Compound; Symmetry; Case; Method; Remark; Result
Ba4KP3O; I4/mcm, No. 140; -; HSEsol; -; theoretical VBM–CBM gap 1.92 eV
Ru3Ge2; P-6m2, No. 187; -; PET-OMat-S (machine-learned potential); -; cell volume per atom 15.8 Å³ per atom
SnSi4C5; I-4m2, No. 119; +1.5% biaxial strain in the (100) plane; GFN1-xTB (tight binding); -; cell volume per atom 11.9 Å³ per atom
Al2GaLuS6; R3, No. 146; -; HSE06@PBE; -; theoretical lowest direct band-gap energy E_dir 2.670 eV
WS2 (tungsten(IV) sulfide); -; isolated sheet, +1% biaxial strain in its plane; SevenNet-0+D3(BJ) (machine-learned potential); without LO-TO splitting; highest phonon wavenumber at q = 0 (without LO–TO splitting) 407 cm-1
Pt3IrGe2Si2; Pm; +1.5% biaxial strain in the (010) plane; PET-MAD-S 1.6 (machine-learned potential); -; "total energy per atom referenced to zero strain 4.498 meV atom⁻¹; direction-averaged in-plane stress σip (positive for tension) 3.092 GPa"
Ga3InAs4; Cm, No. 8; -0.8% biaxial strain in the (100) plane; rSCAN; -; "total energy per atom referenced to zero strain 1.579 meV atom⁻¹; direction-averaged in-plane stress σip (positive for tension) -1.295 GPa"
B1 carborundum; -; +3.6% uniaxial strain along [111], other dimensions held; DFT-r2SCAN; -; "N(E) within ~0.2 eV of EF 0.153 states/eV per atom; ⟨vF⟩ 6.213 10⁵ m/s"